r²SCAN run on B2 RuAl [#221], Re(Ru) defect, substituted fraction x = 1/16 finished: density of states within about 0.4 eV of the Fermi level = 0.691 states/eV per atom
HSE06 run on Ca2Zn4Ga3Si [#115], Ag(Zn) defect (site 3 of 3), substituted fraction x = 1/12 (remark: doubtful) finished: density of states within about 0.4 eV of the Fermi level = 0.274 states/eV per atom